First-principles data

Crystal	Space group	Case	Method	Remark	Result
SrSi$_7$P$_{10}$	P1	Co on the Sr site (CoSr)	r2SCAN with HSE06 band edges	-	ZPL (h⁺ capture at q = -1) 0.91 eV; relaxation energy for hole capture in charge state -1 0.22 eV; mean phonon energy ħω for hole capture at q = -1 36 meV; lower limit on the Huang–Rhys factor for hole capture by a center of charge -1 6.3; classical barrier for nonradiative hole capture in charge state -1 0.53 eV; luminescence peak if a centre of charge -1 captures a hole radiatively 0.69 eV
HfSnS$_3$	Pnma	Sn vacancy defect (VSn), in the growth that favours it most	r2SCAN+rVV10 with HSE06 band edges	further charges may be stable	formation energy (charge +2, Fermi level at VBM) 1.70 eV; formation energy (charge 0, Fermi level at VBM) 1.87 eV; formation energy (charge -2, Fermi level at VBM) 2.74 eV
YO(NO3)	Pcca	(010) surface, ending in O over N	r2SCAN+rVV10	-	calculated E$_{gap}$ at the surface 3.30 eV
RbY(SeO$_3$)Cl$_2$	P$\bar{1}$	(0 0 1) face, Rb-terminated, with Cl, Cl, Se, O and O beneath, from the bulk band edges	HSE06	-	electron affinity χ 1.28 eV
Mo(Se$_{1-x}$Te$_x$)$_2$ (x = 0.1365)	R3m	random alloy	r2SCAN+rVV10	-	ΔE$_f$ -0.69 eV per atom
NbRhIr$_2$	P4/mmm	(1 0 0) face, terminated by half a layer of RhIr, with NbIr beneath	r2SCAN	-	change in distance of the outermost Rh atoms from the slab midplane on relaxation -0.24 Å; change in distance of the outermost Ir atoms from the slab midplane on relaxation -0.29 Å
Hf3ZrS8	R-3m	Al on Zr's site	r2SCAN+rVV10 with HSE06 band edges	-	(+/0) defect level above the top of the valence band 0.16 eV; (+/0) defect level below the bottom of the conduction band 1.54 eV; (0/-) defect level above the top of the valence band 0.20 eV; (0/-) defect level below the bottom of the conduction band 1.51 eV
CaSc2S4	Pnma	-	r2SCAN	-	E above hull 0.0 meV atom⁻¹; cohesive energy per atom 5.41 eV per atom; crystal density 2.95 g/cc
AgHgVO$_4$	C2	(1 0 $\bar{1}$) face, O-terminated, with O beneath, from the bulk band edges	HSE06	-	VBM depth below vacuum 7.44 eV
Sr3GaAlSn2	Imm2	(101) surface, ending in Sr over Sn, Sr, Sn, Sr and Al	r2SCAN	-	E$_{vac}$ − E$_F$ 2.64 eV
Hf0.25V0.75N	Fm-3m	random alloy	r2SCAN	-	ΔE$_f$ -1.40 eV per atom
Ba$_6$SnNb$_4$O$_{18}$	R$\bar{3}$m	W on the Nb site (WNb), site 6c at 0 0 0.45	r2SCAN with HSE06 band edges	further charges may be stable	number of unpaired spins in charge state +1 0.00; number of unpaired spins in charge state 0 1